Simulation summary

At the PBEsol level, TaAlN2 (space group P-6) shows a DOS within ~0.4 eV of EF of 0.209 states/eV per atom.
According to PBE+D3(BJ), trigonal ordered VS0.75Se0.5Te0.75 (space group P3m1) (in the unit cell of Mo4S3Se2Te3) has a DOS within ~0.4 eV of EF of 0.608 states/eV per atom, an electron spin polarization in an energy window around EF of -25.59 % and a maximum spin magnetic moment on a single atom of 0.878 μ_B.
According to PW91, orthorhombic Ni3CoSi8 (space group Cmmm) has a DOS within ~0.4 eV of EF of 0.209 states/eV per atom.
According to PBEsol, trigonal Mo2WN3 (space group P-3m1) (ε_[1-100] = -1%, uniaxial) has a DOS within ~0.4 eV of EF of 0.452 states/eV per atom, a strain energy per atom of 1.702 meV/atom and a uniaxial stress (tension positive) of -5.435 GPa.
At the PBE level, hexagonal K2Cs (space group P6_3/mmc) shows a DOS within ~0.4 eV of EF of 0.851 states/eV per atom.
Experiment gives Cr2FeSe4 (monoclinic, C2/m) an ordered moment of 3.4 μB (for Fe, neutron diffraction). According to r2SCAN, cubic Cr2FeSe4 (space group Fd-3m) has a DOS within ~0.4 eV of EF of 0.392 states/eV per atom, an electron spin polarization in an energy window around EF of 94.22 % and a maximum spin magnetic moment on a single atom of 3.342 μ_B.
According to PW91, trigonal Al2Nb8C3N3 (space group P-3m1) has a DOS within ~0.4 eV of EF of 0.413 states/eV per atom.
At the PBEsol level, orthorhombic Ru2Si (space group Pnma) shows a DOS within ~0.4 eV of EF of 0.781 states/eV per atom.
At the PBE level, hexagonal Ti5HfN6 (space group P-6m2) (in the unit cell of HfZr5N6) shows a DOS within ~0.4 eV of EF of 0.483 states/eV per atom.
At the PBEsol level, hexagonal Cu3S2Se (space group P-6m2) (-4.5% biaxial strain parallel to (0001), zero out-of-plane strain) shows a DOS within ~0.4 eV of EF of 0.253 states/eV per atom, a strain energy per atom of 61.41 meV/atom and a mean in-plane stress (negative in compression) of -13.89 GPa.
At the LDA level, monoclinic CrMo5N6 (space group C2/m) (-3% (001) biaxial strain) shows a DOS within ~0.4 eV of EF of 0.547 states/eV per atom.
At the PBEsol level, trigonal NbSi5C6 (space group P3m1) shows a DOS within ~0.4 eV of EF of 0.200 states/eV per atom.
According to PBEsol, monoclinic ordered PtGe0.25Si0.75 (space group P2_1/m) has a DOS within ~0.4 eV of EF of 0.258 states/eV per atom.
At the PBEsol level, rhombohedral Ti4MgO8 (space group R-3m) shows a DOS within ~0.4 eV of EF of 0.334 states/eV per atom.
At the PBEsol level, orthorhombic Al4CoNd (space group Pmma) shows a DOS within ~0.4 eV of EF of 1.127 states/eV per atom, an electron spin polarization in an energy window around EF of 79.51 % and a maximum spin magnetic moment on a single atom of 3.029 μ_B.
According to PBE, orthorhombic WMo2TiTe8 (space group Pmm2) (+1.5% (010) biaxial strain) has a DOS within ~0.4 eV of EF of 0.389 states/eV per atom.